{"formula": "adsorbed C₂H₅ on a ruthenium (0001) surface already covered with 1.3 ethylbenzene molecules per square nanometer", "case": "1.59 nm² cell, PhEt: ethylbenzene", "xc": "rev-vdW-DF2", "remark": "this method missed its lab check on clean surfaces; the clean surface's cell may differ in width", "adsorption energy difference from the bare surface (positive if weaker) [eV]": 0.20}